InAl$_{2}$Ga$_{3}$N$_{6}$ [P1] by PBEsol => volume 11.6 Å3/atom
ZrZnSb$_{2}$ [Amm2] by PET-OMat-S (machine-learned potential) => volume 22.7 Å3/atom